Simulation summary

According to r2SCAN meta-GGA, MgZnSSe [Pmm2, orthorhombic] (ε_biax = -1% in the (001) plane) has a lattice parameter a of 3.942 Å, a lattice parameter b of 3.976 Å, a c-axis length of 5.747 Å, a ρ of 3.700 g cm⁻³, an avg. NN distance rNN of 2.405 Å and a minimum first-shell coordination distance d_min of Zn of 2.367 Å.
At the DFT (PBEsol) level, Zr3O [P6322] shows a heat of formation of -1.5 eV per atom.
At the r2SCAN meta-GGA level, NbVPt2 [P4/mmm, tetragonal] shows a ρ of 14.68 g cm⁻³, an avg. NN distance rNN of 2.739 Å, a lattice parameter a of 3.874 Å, a c-axis length of 4.026 Å and a ⟨d⟩ from the V site to its 12 NNs of 2.775 Å.
According to SevenNet-l3i5 (machine-learned potential), Ta2Co3Ni [R-3m, rhombohedral] has an elastic Debye temperature θD of 355.4 K.
According to WC, K2NaYI6 [R3, rhombohedral] (remark: doubtful) has an electron band mass of 2.16 mₑ.
At the DFT (PBEsol) level, CsK2Ag3C6 [C2/m] (remark: doubtful: it relaxed to a cell whose proportions differ from the given one's by over 8%) shows a polycrystalline longitudinal elastic wave velocity vl of 3.831 km s⁻¹, a transverse sound velocity vt of the polycrystalline aggregate of 2.062 km s⁻¹ and an elastic Debye temperature θD of 232.1 K.
At the r2SCAN meta-GGA level, MgPtAs [F-43m, cubic] shows an average DOS within approximately ±0.2 eV of the Fermi level of 0.412 states/eV per atom, an average Fermi velocity of 7.394 10⁵ m/s, an orientationally averaged unscreened plasma frequency of 5.957 eV and a ρ0λ averaged over transport directions of 11.24 10⁻¹⁶ Ω m².
According to AM05, Ti4CdAg [P4/mmm, tetragonal] has a volume of 17 A^3/atom.